Simulation summary

ordered Pd₆ZrGe₀.₅Si₁.₅ in P6̄ by DFT (PBE) => density of states within about 0.4 eV of the Fermi level 0.372 states/eV per atom
FePtSi2 in P21, (001) surface, 4.7 Å film by DFT (PBE) (remark: doubtful: it includes the strain energy of another functional's geometry) => surface energy 1.0 J/m²
SbBiSeTe₂ in R3m, free-standing 2D crystal, layer count 3 by HSE06@PBE => calculated band gap 0.5 eV
Bi₂O₂Se (bismuth oxyselenide) in I4/mmm, (100) surface, 5.8 Å slab by PBE+D3(BJ) (remark: doubtful: it includes the strain energy of another functional's geometry) => surface energy 1.0 J/m²
rock-salt TaC in Fm-3m, (001) surface, 11.2 Å film by DFT (PBEsol) (remark: doubtful: it includes the strain energy of another functional's geometry) => surface energy 1.8 J/m² [experimental value: TaC (phase not stated): mean surface energy = 1.29 J/m² (1373 K)]
SiO₂ (silica), (010)-oriented film, around 9 Å in thickness by DFT-LDA => electron affinity 5.3 eV
ZrSnS4 in P2/m, sheet, 1 layer by r2SCAN+rVV10 => electron affinity 6.3 eV
1T-TiSSe in P3m1, free-standing 2D crystal, layer count 2 by PW91 => calculated band gap 0.0 eV
TaMoS4, sheet by revPBE (remark: doubtful) => work function 5.9 eV
4H-barium ruthenate, Va_Ba⁰ center (site 2 of 2), 40 atoms per supercell, pure elements as reference by r2SCAN meta-GGA (remark: doubtful: it includes the strain energy of another functional's geometry) => defect formation energy 6.5 eV
Sn6Ge2SSe5Te2 in Pm by optB88-vdW => energy of formation -0.4 eV per atom
fcc lead, (001) surface, 9.8 Å slab by PET-MAD-S 1.6 (machine-learned potential) => surface energy 0.3 J/m² [experimental value: Pb (fcc, Fm-3m): mean surface energy = 0.61 J/m² (best value, extrapolated to 0 K)]
GaBNP in Pmn2₁ by r2SCAN meta-GGA => volume 12 Å³ per atom
BaPbAl₄Te₈ in P422, Va_Al⁰ center (site 1 of 2), 28 atoms per supercell, pure elements as reference by DFT (PBE) => defect formation energy 3.5 eV
half-Heusler TaRuSb, Ta_Sb⁰ center, 24-atom simulation cell by mBJ => calculated widest gap near the Fermi level 0.418 eV, calculated gap between filled and empty levels 0.418 eV
SrHfZn3CdSb4 in Pm by LAK => density of states within about 0.4 eV of the Fermi level 0.293 states/eV per atom
YSeH in P6̄m2, Hf_Y center, ε_biaxial = +0.5%, strain plane (0001) in the ordered-cell basis, doping level 1/8 by TPSS (remark: doubtful: it includes the strain energy of another functional's geometry) => substitution energy 2.8 eV
Al₃As₂Sb in P3m1, (112̄0) surface, 6.2 Å slab by DFT (PBEsol) => ionization potential 5.1 eV
Ca₃PbF₈ in P4/mmm, Va_Ca⁰ center (site 2 of 2), 24-atom simulation cell by DFT (PBE) => mean outward shift of the defect site's first shell of neighbours 0.183 Å, largest shift of a host atom 0.652 Å
NaLaHfZrO6 in I-4 by mBJ => calculated band gap 4.2 eV
B3 zinc oxide, N_O center, x_N = 12.5% by r2SCAN meta-GGA => lattice constant a 4.560 Å, mean distance from the doped site to its 4 nearest neighbours 1.932 Å, change in volume per atom -0.261 %
YSiGeTaO8 in I-4m2 by DFT (PBE) => energy of formation -2.7 eV per atom
TaWS₄, La_Ta center in a sheet, 1 out of 6 by RPBE (remark: doubtful: it includes the strain energy of another functional's geometry) => substitution energy 1.1 eV
ordered YTa₀.₅Nb₀.₅O₄ in C2, Oᵢ⁰ center, 24 atoms per supercell, pure elements as reference by MACE-MPA-0 (machine-learned potential) => defect formation energy 1.5 eV